[PBEsol] Rb4In4As3P (space group P1): E_f = -0.40 eV per atom
[r2SCAN-L] ScTiMn₂ (space group P4/mmm) (remark: doubtful: it includes the strain energy of another functional's geometry): E_f = -0.10 eV per atom
[MACE-MPA-0 (machine-learned potential)] ordered Ga₀.₈Al₀.₂As (space group I4̄): E_f = -0.38 eV per atom
[PBEsol] Ca₂LaNaSe₄ (space group Cmmm): E_f = -1.87 eV per atom
[r2SCAN] PdInSn (space group R3m): E_f = -0.19 eV per atom
[MS-B86bl] LaPt2Pb2 (space group P4/nmm) (remark: doubtful: it includes the strain energy of another functional's geometry): E_f = -0.57 eV per atom
[PBEsol] IrCo2Ni8 (space group C2/m): E_f = 0.01 eV per atom
[LDA] GaSe (space group Fm3̄m): E_f = -0.42 eV per atom [experiment: GaSe (phase not stated): formation enthalpy -38 kcal/mol (298 K)]
[RPA@r2SCAN] IrNiSi (space group P4/nmm): E_f = -0.41 eV per atom
[PBEsol] InGa2AlP4 (space group I-4): E_f = -0.39 eV per atom
[r2SCAN+rVV10] Cr₂N (space group I4₁/amd): E_f = -0.24 eV per atom [experiment: Cr2N (P-31m): formation enthalpy -114.22 kJ/mol (298 K)]
[vdW-DF2] C4H6O4 (space group P21/c): E_f = -0.66 eV per atom
[HSE06] HfCu₄Cd (space group F4̄3m): E_f = -0.13 eV per atom
[r2SCAN] ordered In₀.₂₅Ga₀.₂₅Al₀.₅P (space group R3m): E_f = -0.57 eV per atom
[LDA] InSeBr (space group P6₃mc) (remark: doubtful: it includes the strain energy of another functional's geometry): E_f = -0.78 eV per atom
[rev-vdW-DF2] Re₃S₂Se₂Te₂ (space group P3m1): E_f = -0.05 eV per atom